Q: What does PBEsol+DMFT give for Cu3Ni4Co in P3m1 (using the CoAg4Cu3 cell parameters)?
A: The theoretical band gap is 0.00 eV.

Q: What does HSE06 give for GaCdAgTe2Se in Cc (biaxial ε_∥ = -1.5%, (100) plane)?
A: The theoretical band gap is 1.01 eV.

Q: What does PBEsol give for Mo6Ta in R-3m?
A: The theoretical band gap is 0.00 eV.

Q: What does PBEsol give for VTaCu6Te8 in P-4m2 (biaxial ε_∥ = +2%, (110) plane)?
A: The theoretical band gap is 0.58 eV.